Simulation summary

Compound  System  Functional  Remark  Hf-177 isotropic HFCC [MHz]  Dipolar ¹⁷⁷Hf hyperfine coupling constant T (A∥ = a<sub>iso</sub> + 2T) [MHz]
m-HfO<sub>2</sub>  O vacancy defect complexed with a H interstitial (Vac<sub>O</sub>–H<sub>i</sub>), charge -2, spin 1/2, on the O site with 4 Hf at a mean 2.20 Å, about C1 symmetry, nucleus: Hf with 6 O at 2.06 to 2.26 Å, 3.38 Å from the atom with the most spin  PBEsol on HSE06 geometries  hardly checked against measurements for such a metal; the orbital term is left out, and may be large; the isotropic part lacks core polarization  61.9  5.27